Simulation summary

Ba₄Sb₂Te (space group Pnma) by HSE → computed E_g (direct) 1.48 eV, computed E_g^SOC 1.45 eV
Na₂AlThHO₄ (space group I4/mcm) by GGA-PBEsol → enthalpy of formation -2.3 eV per atom